Simulation summary

Calculations on a free-standing (001) slab of polar orthorhombic (Pca21) ZrO$_{2}$ with 6 cation layers (polar axis c, each side gains 2 HCl for every 27 Å² cell, face names follow the film's polarization when cut) with LDA on r2SCAN+rVV10 geometries (remark: not checked against measurements; the film left that phase as it relaxed, and what it became depends on the search; rough, as the bare film leaves this phase) yield a binding energy per adsorbed HCl relative to the pristine film (negative for favorable binding) of -1.823 eV.

With r2SCAN on r2SCAN+rVV10 geometries, we obtain for an unsupported (111) nanosheet comprising 5 cationic layers of orthorhombic Pbcn-HfO$_{2}$ (indexed in a 4.9 × 5.7 × 5.2 Å basis, double-sided H$_{2}$O adsorption, 4 per side per 48 Å² cell) (remark: the same calculation in r2SCAN+rVV10 missed its lab check; the bare film is only metastable) a binding energy per adsorbed H$_{2}$O relative to the pristine film (negative for favorable binding) of -1.369 eV.

Calculations on a t-Hf$_{0.5}$Zr$_{0.5}$O$_{2}$ (112) slab in vacuum (P42/nmc, 8 cation layers) (indices based on a 3.6 × 3.6 × 5.2 Å unit cell, alternating Hf/Zr layers, 1 substitution(s) of 2 F for one O per 37 Å² on each side) with LDA on r2SCAN+rVV10 geometries (remark: not checked against measurements; it may have no barrier to the lower form; rough, as the bare film leaves this phase; only metastable) yield an E(products) − E(reactants) per O replaced by 2 F when the clean slab reacts with HF and liberates H$_{2}$O of -2.632 eV.